Calculated properties

- Lu6O12Ta (R-3, #148): DFT-PBEsol average volume per atom 12.7 Å³ per atom
- PSc5Se4 (I4/m, #87): DFT-PBEsol average volume per atom 19.4 Å³ per atom
- Ba2InZn7 (P-4m2, #115): DFT-r2SCAN average volume per atom 22.9 Å³ per atom
- As2Cu2Y (P-3m1, #164): MACE-MPA-0 (machine-learned potential) average volume per atom 18.8 Å³ per atom
- FeNi6Ge (P4/mmm): MACE-MPA-0 (machine-learned potential) average volume per atom 11.3 Å³ per atom
- AlAs3Ni12 (P4/mmm, #123): DFT-r2SCAN average volume per atom 11.1 Å³ per atom
- Bi2ClS4Sc (C2/m, #12), at 1.5 GPa: PET-MAD-S 1.6 (machine-learned potential) average volume per atom 22.6 Å³ per atom
- AsLiSSe (Cm, #8), (100) plane strained biaxially by +0.5%: DFT-r2SCAN average volume per atom 20.8 Å³ per atom
- BrI (Cmcm, #63), (001) plane strained biaxially by -1%: HSE06+D3 average volume per atom 41.5 Å³ per atom
- AsInSZn (R3m, #160): DFT-PBEsol average volume per atom 24.0 Å³ per atom
- Rb4Te3Se (Pm), -3% biaxial strain in the (001) plane: DFT-HSE06 average volume per atom 38.2 Å³ per atom
- Pb2STe (R-3m, #166), R-3m configuration, 25% heteroatomic pairs: DFT-HSE06 average volume per atom 30.3 Å³ per atom